crystal  functional  result
CHCC on Al/Ni-terminated NiAl(110)  rev-vdW-DF2  shortest interfacial C–Ni bond, adsorbate C to surface Ni 1.88 Å; shortest interfacial C–Al bond, adsorbate C to surface Al 2.02 Å; maximum C-C bond length within the adsorbate 1.38 Å; d(C–H) in the adsorbate 1.09 Å
cyclo-C(CH2CH3)CH2CH2CHCH adsorbed on Ni(111)  rev-vdW-DF2  shortest interfacial C–Ni bond, adsorbate C to surface Ni 1.97 Å; maximum C-C bond length within the adsorbate 1.55 Å